DFT results

- Mn6RuRh (P4/mmm): r²SCAN interband part of Im ε(ω) at a photon energy of 0.5 eV 32, interband part of Im ε(ω) at a photon energy of 0.75 eV 25, interband part of Im ε(ω) at a photon energy of 1 eV 30, interband part of Im ε(ω) at a photon energy of 1.25 eV 39, interband part of Im ε(ω) at a photon energy of 1.5 eV 35, interband part of Im ε(ω) at a photon energy of 2 eV 27
- ThCr2Ge2 (I4/mmm): r²SCAN interband part of Im ε(ω) at a photon energy of 3 eV 14, interband part of Im ε(ω) at a photon energy of 5 eV 11
- Zr2GaN (R3m): r²SCAN interband part of Im ε(ω) at a photon energy of 0.5 eV 25, interband part of Im ε(ω) at a photon energy of 0.75 eV 20, interband part of Im ε(ω) at a photon energy of 1 eV 30, interband part of Im ε(ω) at a photon energy of 1.25 eV 29, interband part of Im ε(ω) at a photon energy of 1.5 eV 23, interband part of Im ε(ω) at a photon energy of 2 eV 20
- Ca3Mg7Ga4 (C2/m): r²SCAN interband part of Im ε(ω) at a photon energy of 0.5 eV 68, interband part of Im ε(ω) at a photon energy of 0.75 eV 52, interband part of Im ε(ω) at a photon energy of 1 eV 45, interband part of Im ε(ω) at a photon energy of 1.25 eV 34, interband part of Im ε(ω) at a photon energy of 1.5 eV 29, interband part of Im ε(ω) at a photon energy of 2 eV 19